Computed values

formula & space group & case & method & remark & result \\
\hline
CuTiZr & - & (110)-oriented film, t ≈ 9 Å, outermost Cu atoms replaced with Ag & HISS & - & density of states N(E) averaged over approximately E$_{F}$ ± 0.2 eV 0.459 states/eV per atom; spin polarization around the Fermi energy 21.22 %; maximum spin magnetic moment on a single atom 1.385 Bohr magnetons \\
Rh$_{3}$IrMg$_{4}$ & R-3m, #166 & - & HSE06 hybrid DFT & - & density of states N(E) averaged over approximately E$_{F}$ ± 0.2 eV 0.375 states/eV per atom \\
Hf2Zr3C2N3 & I4/mmm & - & HSEsol & - & density of states N(E) averaged over approximately E$_{F}$ ± 0.2 eV 0.205 states/eV per atom \\
SnNbHf & I4/mmm, #139 & - & GGA-PBEsol & - & density of states N(E) averaged over approximately E$_{F}$ ± 0.2 eV 0.510 states/eV per atom \\
Zr3NbC2N2 & R-3m & - & vdW-DF & - & density of states N(E) averaged over approximately E$_{F}$ ± 0.2 eV 0.323 states/eV per atom \\
Pd$_{8}$Rh & I4/mmm, #139 & (110) slab, slab thickness = 5.8 Å & r2SCAN meta-GGA & doubtful & density of states N(E) averaged over approximately E$_{F}$ ± 0.2 eV 2.080 states/eV per atom \\
potassium hexafluoroplatinate(V) & R-3, #148 & - & DFT-LDA & - & density of states N(E) averaged over approximately E$_{F}$ ± 0.2 eV 1.188 states/eV per atom \\
AlAuNb & I4mm, #107 & (110) slab, slab thickness = 8.4 Å & MS0 & - & density of states N(E) averaged over approximately E$_{F}$ ± 0.2 eV 0.529 states/eV per atom \\
CrIr5 & Cmmm & (010) surface, 5.7 Å film & r2SCAN meta-GGA & - & density of states N(E) averaged over approximately E$_{F}$ ± 0.2 eV 1.006 states/eV per atom; spin polarization around the Fermi energy 23.27 %; maximum spin magnetic moment on a single atom 2.178 Bohr magnetons \\
ordered InP$_{0.2}$As$_{0.8}$ & I4/mmm, #139 & - & WC & - & density of states N(E) averaged over approximately E$_{F}$ ± 0.2 eV 0.553 states/eV per atom \\
AlRuZr$_{4}$C$_{2}$ & P-6m2, #187 & - & r2SCAN meta-GGA & - & density of states N(E) averaged over approximately E$_{F}$ ± 0.2 eV 0.597 states/eV per atom \\
ZrY$_{5}$Sb$_{6}$ & C2/m, #12 & (010) slab, slab thickness = 19.3 Å & rev-vdW-DF2 & - & density of states N(E) averaged over approximately E$_{F}$ ± 0.2 eV 0.304 states/eV per atom \\
CsNaSb & I4/mmm & - & WC & - & density of states N(E) averaged over approximately E$_{F}$ ± 0.2 eV 0.187 states/eV per atom \\
AgCuAu2Sn2 & Cmme & (010) surface, 19.9 Å film & HSE06 hybrid DFT & - & density of states N(E) averaged over approximately E$_{F}$ ± 0.2 eV 0.322 states/eV per atom \\
VWAl & P3m1 & - & GGA-PBEsol & - & density of states N(E) averaged over approximately E$_{F}$ ± 0.2 eV 0.474 states/eV per atom; mean Fermi speed 3.847 10⁵ m/s; Hill shear modulus 90.34 GPa; Hill Young's modulus E$_{H}$ 236.7 GPa; stiffness matrix element C11 361.7 GPa; stiffness matrix element C12 155.9 GPa \\
VZr$_{2}$Te$_{4}$ & C2/m, #12 & (001) slab, slab thickness = 12.1 Å & GGA-PBEsol & - & density of states N(E) averaged over approximately E$_{F}$ ± 0.2 eV 0.614 states/eV per atom; spin polarization around the Fermi energy 26.55 %; maximum spin magnetic moment on a single atom 1.587 Bohr magnetons \\